Compound, Symmetry, System, Functional, Remark, Result
α-quartz SiO2, P3221, "B on Si's site next to B on Si's site, charge -1, spin 1/2, about C1 symmetry, nucleus: B with 4 O at 1.43 to 1.59 Å, part of the defect, 1.59 Å from the atom with the most spin", DD-PBE0 on HSE06 geometries, -, isotropic ¹¹B hyperfine coupling a -17.1 MHz; axial ¹¹B hyperfine coupling b (A∥ = a + 2b) 3.44 MHz; quadrupole coupling eQVzz/h of ¹¹B 1.23 MHz; net spin on the atom (in its Voronoi cell) -0.012 electrons
WCl6 adsorbed on the hydroxylated anatase TiO2 (001) surface (4.7 terminal OH nm⁻²), -, associative (non-dissociative) adsorption at 0.78 nm⁻², RPBE-D3//r²SCAN+rVV10, not checked against measurements; the real surface's reconstruction is left out, adsorption energy (negative if bound) -0.59 eV
gaseous SiF(OH)3, -, name: fluorotrihydroxysilane, binary-encounter-Bethe (BEB) theory on Hartree-Fock orbitals with an ωB97M-V threshold, not checked against measurements, total electron-impact ionization cross section at 15 eV 0.165 Å²; total electron-impact ionization cross section at 20 eV 1.26 Å²; total electron-impact ionization cross section at 30 eV 3.86 Å²; total electron-impact ionization cross section at 50 eV 6.59 Å²; total electron-impact ionization cross section at 70 eV 7.68 Å²; total electron-impact ionization cross section at 100 eV 8.08 Å²
cubic boron monoarsenide, -, Hf_B, DD-RSH-CAM, a charge may not be stable; this method missed its lab check on levels, emission width at 300 K (hole capture at charge 0) 0.35 eV
clean NiAl(110) surface after uptake of 26.0 O atoms/nm², -, "reaction H2O(g) → O(surface) + H2(g), surface area of 0.92 nm² per cell", RPBE//r²SCAN+rVV10, "r2SCAN+rVV10 missed its lab check; a rebuilt layer, which a real surface needn't reach", mean reaction energy (from zero up to this coverage) -1.02 eV
single Se vacancy in a freestanding GaSe monolayer, -, -, rev-vdW-DF2, not checked against measurements, formation energy when neutral (from solid Se) 2.48 eV; formation energy when neutral (Ga-rich) 1.42 eV; formation energy when neutral (Se-rich) 2.48 eV
isolated B⁰–As⁰ atom pair, -, "lowest-lying state found, measured from the free-atom dissociation limit", scalar-relativistic ωB97M-V, not checked against measurements, interaction energy (0.1 Å apart) 11471.0 eV; interaction energy (0.125 Å apart) 7942.8 eV; interaction energy (0.15 Å apart) 5735.1 eV; interaction energy (0.2 Å apart) 3258.5 eV; interaction energy (0.25 Å apart) 2033.6 eV; interaction energy (0.3 Å apart) 1370.3 eV
uncovered TiN(100) substrate, -, "recoil ejection of N from the surface, kick 25° from the outward normal at a random open azimuth to the N atom, which has 5 N-Ti bonds to the surface and is outermost, 0.71 nm² cell at 0 K, one trajectory after a recoil of 11.89 eV", r²SCAN molecular dynamics, -, gain in potential energy (at 53.1 fs) 8.66 eV; gain in potential energy (at 69.18 fs) 9.04 eV
5-layer stack of WSe2 in AbA CaC BcB CaC AbA stacking, -, "site letters run upward through the stack, cations lowercase and anions uppercase", DFT-LDA, not checked against measurements, mean electrostatic potential at layer 2's atoms minus layer 1's (from the bottom) 78.0 mV; mean electrostatic potential at layer 3's atoms minus layer 2's (from the bottom) 63.5 mV; mean electrostatic potential at layer 4's atoms minus layer 3's (from the bottom) -63.5 mV; mean electrostatic potential at layer 5's atoms minus layer 4's (from the bottom) -78.0 mV
Si-O hydrolysis step in acidic wet etching of SiO2 (modeled by the Si(OH)2F-OSiH3 cluster) with aqueous H3O⁺, -, "associative pathway, 2 additional explicit waters, etchant concentration 1 mol/L", ωB97M-V/SMD//B3LYP-D4, "this method missed its lab check; the change with temperature is unreliable; probably too high, as the hydronium must stay beside the bond", "Gibbs energy barrier at 80 °C (largest rise from the reactants or any minimum reached first) 88.2 kJ/mol; log10 of the Eyring rate per bond in s⁻¹ (80 °C, 1 mol/L of etchant) -0.2; Gibbs energy barrier at 160 °C (largest rise from the reactants or any minimum reached first) 102.3 kJ/mol; log10 of the Eyring rate per bond in s⁻¹ (160 °C, 1 mol/L of etchant) 0.6"
CCHCHCHC(C)CC* → CCHCHCHCC* + C2* on Mo(321), -, -, RPBE//rev-vdW-DF2, -, activation barrier from the adsorbed reactant 0.34 eV
"BSG (Si30B8O72, B:Si = 4:15)", -, "reaction B-O + HF → B-F + H-O of one molecule with one B-O bond, B–O scission at a site chosen as representative, 1.36 Å bond, target B bound to 3 O, leaving-group O shared by 1 B and 1 Si with a bridging angle of 125°", r²SCAN on r²SCAN+rVV10 geometries, "barely checked against measurements; the glass is a bond-switching model; probably about 0.2 eV too low, to judge by coupled cluster on molecules; the attacked bond doesn't fully break", transition-state energy (relative to the free gas and the empty glass) 0.77 eV; activation barrier (from the molecule's lowest state beside the bond) 1.09 eV